First-principles data

- gas-phase reaction CoCp2 + Si(OH)(NH2)3 → Co(OSi(NH2)3)Cp + CpH, second reactant: a molecular model of a silanol on nitride; surface modeled: silicon nitride: transition-state theory with Eckart tunneling on PW6B95-D3(BJ)//ωB97X-D3(BJ) (remark: not checked against measurements; another of the model's groups binds in the highest saddle, which may lie too low; needs a change of spin, so may be far slower) log10 of the rate constant in cm³ molecule⁻¹ s⁻¹ (100 °C, quartet path, high-pressure limit) -22.8, log10 of the rate constant in cm³ molecule⁻¹ s⁻¹ (200 °C, quartet path, high-pressure limit) -21.2, log10 of the rate constant in cm³ molecule⁻¹ s⁻¹ (300 °C, quartet path, high-pressure limit) -20.1, log10 of the rate constant in cm³ molecule⁻¹ s⁻¹ (400 °C, quartet path, high-pressure limit) -19.3
- the gas-phase protolysis NbF5 + CH3CH(CH3)OH → Nb(CH3CH(CH3)O)F4 + HF: transition-state theory with Eckart tunneling on r2SCAN-D4//ωB97X-D3(BJ) (remark: the same calculation in ωB97M-V missed its lab check on rates; overstated, as the saddle lies below the reactants) log10 of the rate constant in cm³ molecule⁻¹ s⁻¹ (100 °C, high-pressure limit) -13.1, log10 of the rate constant in cm³ molecule⁻¹ s⁻¹ (200 °C, high-pressure limit) -13.5, log10 of the rate constant in cm³ molecule⁻¹ s⁻¹ (300 °C, high-pressure limit) -13.8, log10 of the rate constant in cm³ molecule⁻¹ s⁻¹ (400 °C, high-pressure limit) -13.9
- gas-phase reaction Hf(CH3O)(MeCp)2(CH3) + Si(NH2)4 → Hf(NHSi(NH2)3)(CH3O)(MeCp)2 + CH4, second reactant: a molecular model of an amino group; surface modeled: silicon nitride: transition-state theory with Eckart tunneling on r2SCAN-D4//ωB97X-D3(BJ) (remark: not checked against measurements) log10 of the rate constant in cm³ molecule⁻¹ s⁻¹ (100 °C, high-pressure limit) -25.7, log10 of the rate constant in cm³ molecule⁻¹ s⁻¹ (200 °C, high-pressure limit) -23.9, log10 of the rate constant in cm³ molecule⁻¹ s⁻¹ (300 °C, high-pressure limit) -22.6, log10 of the rate constant in cm³ molecule⁻¹ s⁻¹ (400 °C, high-pressure limit) -21.6
- the gas-phase oxidative addition Ir(acac) + SiH2Cl2 → Ir(SiH2Cl)(acac)Cl, acac: acetylacetonate: transition-state theory with Eckart tunneling on PW6B95-D3(BJ)//ωB97X-D3(BJ) (remark: the same calculation in ωB97M-V missed its lab check on rates; in ωB97M-V at 300 °C it's limited by collisions, so only an upper bound; overstated, as the saddle lies below the reactants; may be far slower at low pressure) log10 of the rate constant in cm³ molecule⁻¹ s⁻¹ (100 °C, high-pressure limit) -9.6, log10 of the rate constant in cm³ molecule⁻¹ s⁻¹ (200 °C, high-pressure limit) -9.5, log10 of the rate constant in cm³ molecule⁻¹ s⁻¹ (300 °C, high-pressure limit) -9.5, log10 of the rate constant in cm³ molecule⁻¹ s⁻¹ (400 °C, high-pressure limit) -9.5